Calculated properties

[PBEsol+DMFT] orthorhombic CoNiAs (space group Pnma): calculated VBM–CBM gap = 0.00 eV